Simulation summary

With HSEsol, we obtain for InSbO$_{2}$ (R$\bar{3}$m, No. 166) (remark: doubtful) a mean density of states in a window of roughly ±0.4 eV centred on E$_{F}$ of 0.138 states/eV per atom.
Calculations on Ti2Bi (I4/mmm) with r2SCAN+SOC yield a mean density of states in a window of roughly ±0.4 eV centred on E$_{F}$ of 1.111 states/eV per atom.
With GGA-PBEsol, we obtain for the point defect Au$_{Pd}$ (11-fold site) in BaPd$_{4}$B (Pnma, No. 62) (1 in 16) a mean density of states in a window of roughly ±0.4 eV centred on E$_{F}$ of 0.306 states/eV per atom.
Calculations on the point defect Cs$_{Ba}$ (14-fold site) in Ba$_{3}$Ag$_{2}$ (R$\bar{3}$, No. 148) (1 in 18) with GGA-PBEsol yield a mean density of states in a window of roughly ±0.4 eV centred on E$_{F}$ of 0.961 states/eV per atom.
Calculations on the neutral point defect Si$_{Fe}$ (14-fold site) in Fe$_{12}$B$_{5}$Si (Immm, No. 71) (36-atom cell) with DFT-LDA (remark: doubtful: the cells may differ in a second way, such as a distortion that only some of them made, so their differences needn't come from the stated change) yield a mean density of states in a window of roughly ±0.4 eV centred on E$_{F}$ of 0.986 states/eV per atom, a degree of spin polarisation around E$_{F}$ of -26.33 %, a net spin magnetisation per cell of 37.05 Bohr magnetons and a maximum atom-resolved spin moment of 2.108 Bohr magnetons.
Calculations on HfZrNb$_{2}$Sn$_{2}$ (I4mm, No. 107) with N12 yield a mean density of states in a window of roughly ±0.4 eV centred on E$_{F}$ of 0.607 states/eV per atom.
Calculations on LaIr2Al3 (P6/mmm) with r2SCAN-L yield a mean density of states in a window of roughly ±0.4 eV centred on E$_{F}$ of 0.583 states/eV per atom.
With LDA+SOC, we obtain for UReB$_{4}$ (Cmmm, No. 65) a mean density of states in a window of roughly ±0.4 eV centred on E$_{F}$ of 0.669 states/eV per atom.